Computed values

r²SCAN gives a Ga atom (neighbours O at 1.84, 1.86, 1.89 and 1.90 Å; nearest metal Ga at 3.18 Å) in a-Ga2O3 (sample 3, generated by quenching, no defect introduced) (remark: not checked against measurements; a learned potential made the glass) an initial-state contribution to the Ga 1s binding energy shift from the average over Ga atoms in the defect-free film of 0.04 eV. r²SCAN gives a Ga atom (bonded to 4 O; to 5 O without the defect; 2.69 Å from the defect) at an O vacancy holding one H (charge -1; as H on metal; the missing O was bonded to 2 In and 2 Zn; nearest metals Zn at 2.0 Å, In at 2.1 Å, In at 2.3 Å, Zn at 2.4 Å and Ga at 2.7 Å) in amorphous InGaZnO_x (In/Ga/Zn molar ratio 2/1/2) (remark: not checked against measurements; a learned potential made the glass; it may ionize in a larger cell; metals trap two of the electrons, and in HSE06 such forms are almost never as stable as charge +1; without the cell's charged background, about 0.2 eV higher per unit of positive charge; with the core hole its sign may differ) an initial-state contribution to the Ga 1s binding energy shift from the average over Ga atoms in the defect-free film of 0.18 eV and an initial-state chemical shift of the Ga 1s XPS binding energy from the same atom's defect-free value of 0.20 eV. r²SCAN gives a Ga atom (bonded to 4 O; 3.67 Å from the defect) at an O vacancy holding two H (charge +2; as one H on metal and a hydroxyl; the missing O was bonded to 2 In and 2 Zn; nearest metals Zn at 1.7 Å, Zn at 1.9 Å, In at 2.9 Å, In at 3.4 Å and Ga at 3.5 Å) in amorphous phase of InGaZnO4 (270 K/ps quench) (remark: not checked against measurements; a learned potential made the glass; includes a lasting rearrangement of the glass; without the cell's charged background, about 0.2 eV higher per unit of positive charge; with the core hole its sign may differ) an initial-state contribution to the Ga 1s binding energy shift from the average over Ga atoms in the defect-free film of 0.14 eV and an initial-state chemical shift of the Ga 1s XPS binding energy from the same atom's defect-free value of -0.13 eV. r²SCAN gives a Ga atom (bonded to 4 O; 2.77 Å from the defect) at interstitial H (charge +1; as a hydroxyl; nearest metals Ga at 2.5 Å, Ga at 2.5 Å, Ga at 2.7 Å, Ga at 2.8 Å and Ga at 3.1 Å) in amorphous ternary oxide containing indium and gallium in a mole ratio of 1 to 5 (remark: not checked against measurements; a learned potential made the glass; without the cell's charged background, about 0.2 eV higher per unit of positive charge; with the core hole its sign may differ) an initial-state contribution to the Ga 1s binding energy shift from the average over Ga atoms in the defect-free film of 0.22 eV and an initial-state chemical shift of the Ga 1s XPS binding energy from the same atom's defect-free value of 0.10 eV. r²SCAN gives a Ga atom (with a share of the trapped electrons; neighbours O at 1.90, 1.90 and 1.91 Å; nearest metal In at 2.68 Å; 1.75 Å from the defect) at an O vacancy holding one H (charge -1; as H on metal; the missing O was bonded to 1 In and 2 Ga; nearest metals In at 1.6 Å, Ga at 1.7 Å, Ga at 2.0 Å, Zn at 3.4 Å and In at 3.8 Å) in amorphous In-Ga-Zn oxide (In:Ga:Zn = 1:2:1) (remark: not checked against measurements; a learned potential made the glass; metals trap two of the electrons, and in HSE06 such forms are almost never as stable as charge +1; without the cell's charged background, about 0.2 eV higher per unit of positive charge; with the core hole its sign may differ) an initial-state contribution to the Ga 1s binding energy shift from the average over Ga atoms in the defect-free film of 0.08 eV and an initial-state chemical shift of the Ga 1s XPS binding energy from the same atom's defect-free value of -0.03 eV. r²SCAN predicts that a Ga atom (bonded to 4 O; 3.88 Å from the defect) at an O vacancy holding two H (charge +2; as one H on metal and a hydroxyl; the missing O was bonded to 4 Zn; nearest metals Zn at 2.0 Å, Zn at 2.3 Å, Zn at 2.3 Å, Zn at 2.3 Å and Zn at 3.5 Å) in amorphous InGaZnO_x (In/Ga/Zn molar ratio 1/1/4) (remark: not checked against measurements; a learned potential made the glass; without the cell's charged background, about 0.2 eV higher per unit of positive charge; with the core hole its sign may differ) has an initial-state contribution to the Ga 1s binding energy shift from the average over Ga atoms in the defect-free film of 0.10 eV and an initial-state chemical shift of the Ga 1s XPS binding energy from the same atom's defect-free value of -0.05 eV. r²SCAN predicts that a Ga atom (bonded to 4 O; 3.80 Å from the defect) at interstitial H (charge +1; as a hydroxyl; nearest metals Ga at 2.5 Å, Zn at 2.6 Å, In at 2.7 Å, Zn at 2.8 Å and In at 3.0 Å) in amorphous InGaZnO_x (In/Ga/Zn molar ratio 2/1/1) (remark: not checked against measurements; a learned potential made the glass; includes a lasting rearrangement of the glass; without the cell's charged background, about 0.2 eV higher per unit of positive charge; with the core hole its sign may differ) has an initial-state contribution to the Ga 1s binding energy shift from the average over Ga atoms in the defect-free film of -0.20 eV and an initial-state chemical shift of the Ga 1s XPS binding energy from the same atom's defect-free value of 0.05 eV. r²SCAN gives a Ga atom (bonded to 4 O; 2.79 Å from the defect) at interstitial H (charge +1; as a hydroxyl; nearest metals Ga at 2.3 Å, Ga at 2.4 Å, Zn at 2.4 Å, Ga at 2.7 Å and Ga at 2.8 Å) in amorphous ternary oxide containing gallium and zinc in a mole ratio of 5 to 1 (remark: not checked against measurements; a learned potential made the glass; without the cell's charged background, about 0.2 eV higher per unit of positive charge; with the core hole its sign may differ) an initial-state contribution to the Ga 1s binding energy shift from the average over Ga atoms in the defect-free film of 0.11 eV and an initial-state chemical shift of the Ga 1s XPS binding energy from the same atom's defect-free value of -0.07 eV. r²SCAN predicts that a Ga atom (bonded to 4 O; 2.29 Å from the defect) at interstitial H (charge +1; as a hydroxyl; nearest metals Ga at 2.3 Å, Ga at 2.3 Å, Zn at 2.4 Å, Zn at 2.5 Å and In at 2.6 Å) in amorphous InGaZnO_x (In/Ga/Zn molar ratio 2/2/1) (remark: not checked against measurements; a learned potential made the glass; includes a lasting rearrangement of the glass; without the cell's charged background, about 0.2 eV higher per unit of positive charge; with the core hole its sign may differ) has an initial-state contribution to the Ga 1s binding energy shift from the average over Ga atoms in the defect-free film of 0.12 eV and an initial-state chemical shift of the Ga 1s XPS binding energy from the same atom's defect-free value of -0.04 eV. r²SCAN predicts that a Ga atom (bonded to 4 O; 3.95 Å from the defect) at an O vacancy (charge 0; the missing O was bonded to 1 In, 1 Ga and 2 Zn; nearest metals Ga at 1.4 Å, Zn at 1.4 Å, In at 2.5 Å, Zn at 2.7 Å and Zn at 3.4 Å) in amorphous InGaZnO_x (In/Ga/Zn molar ratio 1/3/2) (remark: not checked against measurements; a learned potential made the glass; with the core hole its sign may differ) has an initial-state contribution to the Ga 1s binding energy shift from the average over Ga atoms in the defect-free film of 0.17 eV and an initial-state chemical shift of the Ga 1s XPS binding energy from the same atom's defect-free value of 0.01 eV. r²SCAN gives a Ga atom (bonded to 5 O; to 4 O without the defect; 2.49 Å from the defect) at interstitial H (charge -1; as a hydroxyl; nearest metals Ga at 2.2 Å, Zn at 2.2 Å, Ga at 2.5 Å, Zn at 2.6 Å and In at 3.1 Å) in amorphous InGaZnO_x (In/Ga/Zn molar ratio 4/2/3) (remark: not checked against measurements; a learned potential made the glass; metals trap two of the electrons, and in HSE06 such forms are almost never as stable as charge +1; includes a lasting rearrangement of the glass; without the cell's charged background, about 0.2 eV higher per unit of positive charge; with the core hole its sign may differ) an initial-state contribution to the Ga 1s binding energy shift from the average over Ga atoms in the defect-free film of -0.27 eV and an initial-state chemical shift of the Ga 1s XPS binding energy from the same atom's defect-free value of -0.12 eV. r²SCAN gives a Ga atom (bonded to 4 O; 3.52 Å from the defect) at interstitial H (charge +1; as a hydroxyl; nearest metals Zn at 2.3 Å, Zn at 2.4 Å, Zn at 2.5 Å, Zn at 2.8 Å and Zn at 3.2 Å) in amorphous Ga-Zn oxide (Ga:Zn = 1:1) (remark: not checked against measurements; a learned potential made the glass; without the cell's charged background, about 0.2 eV higher per unit of positive charge; with the core hole its sign may differ) an initial-state contribution to the Ga 1s binding energy shift from the average over Ga atoms in the defect-free film of -0.10 eV and an initial-state chemical shift of the Ga 1s XPS binding energy from the same atom's defect-free value of 0.12 eV. r²SCAN predicts that a Ga atom (bonded to 4 O; 3.18 Å from the defect) at interstitial H (charge -1; as H on metal; nearest metals In at 1.8 Å, In at 1.9 Å, Ga at 2.8 Å, Ga at 3.2 Å and In at 3.5 Å) in amorphous In-Ga oxide (In:Ga = 3:1) (remark: not checked against measurements; a learned potential made the glass; usually not the lowest form at this charge; without the cell's charged background, about 0.2 eV higher per unit of positive charge; with the core hole its sign may differ) has an initial-state contribution to the Ga 1s binding energy shift from the average over Ga atoms in the defect-free film of -0.32 eV and an initial-state chemical shift of the Ga 1s XPS binding energy from the same atom's defect-free value of -0.08 eV. r²SCAN gives a Ga atom (bonded to 4 O; 3.65 Å from the defect) at an O vacancy holding one H (charge -1; as H on metal; the missing O was bonded to 1 In and 2 Ga; nearest metals Ga at 1.7 Å, In at 1.8 Å, Ga at 2.3 Å, Ga at 3.2 Å and Ga at 3.3 Å) in amorphous InGaZnO_x (In/Ga/Zn molar ratio 1/4/1) (remark: not checked against measurements; a learned potential made the glass; metals trap two of the electrons, and in HSE06 such forms are almost never as stable as charge +1; without the cell's charged background, about 0.2 eV higher per unit of positive charge; with the core hole its sign may differ) an initial-state contribution to the Ga 1s binding energy shift from the average over Ga atoms in the defect-free film of -0.39 eV and an initial-state chemical shift of the Ga 1s XPS binding energy from the same atom's defect-free value of -0.08 eV. r²SCAN gives a Ga atom (bonded to 4 O; 3.30 Å from the defect) at an O vacancy holding one H (charge +1; as H on metal; the missing O was bonded to 4 Ga; nearest metals Ga at 1.8 Å, Ga at 2.0 Å, Ga at 2.2 Å, Ga at 2.2 Å and Ga at 3.3 Å) in amorphous ternary oxide containing indium and gallium in a mole ratio of 1 to 2 (remark: not checked against measurements; a learned potential made the glass; without the cell's charged background, about 0.2 eV higher per unit of positive charge; with the core hole its sign may differ) an initial-state contribution to the Ga 1s binding energy shift from the average over Ga atoms in the defect-free film of -0.14 eV and an initial-state chemical shift of the Ga 1s XPS binding energy from the same atom's defect-free value of -0.18 eV. r²SCAN gives a Ga atom (bonded to 4 O; 3.57 Å from the defect) at interstitial H (charge +1; as a hydroxyl; nearest metals Ga at 2.5 Å, Ga at 2.7 Å, In at 2.7 Å, In at 2.7 Å and Ga at 2.8 Å) in amorphous ternary oxide containing indium and gallium in a mole ratio of 1 to 1 (remark: not checked against measurements; a learned potential made the glass; without the cell's charged background, about 0.2 eV higher per unit of positive charge; with the core hole its sign may differ) an initial-state contribution to the Ga 1s binding energy shift from the average over Ga atoms in the defect-free film of 0.08 eV and an initial-state chemical shift of the Ga 1s XPS binding energy from the same atom's defect-free value of 0.07 eV.